Simulation summary

According to SCAN, SiC (silicon carbide) (P6_3/mmc) (remark: doubtful: it includes the strain energy of another functional's geometry) has a formation energy per atom of 0.51 eV per atom. As measured, SiC (phase not stated) has a formation enthalpy of -65 kJ/mol (298 K).
At the PBE level, ordered Si0.25Ge0.75 (P-6m2) shows a formation energy per atom of 0.03 eV per atom.
At the r2SCAN level, Rb3K3Ag2O2 (Pmmm) (remark: doubtful: it includes the strain energy of another functional's geometry) shows a formation energy per atom of -0.62 eV per atom.
According to PBEsol, cubic PbZrO3 (Pm-3m) (started as Pm-3m) (remark: doubtful: it includes the strain energy of another functional's geometry) has a formation energy per atom of -2.50 eV per atom.
According to PBE, BaPbZrNbO6 (F-43m) (remark: doubtful: it includes the strain energy of another functional's geometry) has a formation energy per atom of -2.60 eV per atom.
At the MACE-MPA-0 (machine-learned potential) level, Cs2LiAlI6 (P4/mmm) shows a formation energy per atom of -1.20 eV per atom.
According to PBE, AgInO3 (R3m) has a formation energy per atom of -0.66 eV per atom.
At the PET-OMAD-S (machine-learned potential) level, Mg4SnN4 (P-43m) shows a formation energy per atom of -0.38 eV per atom.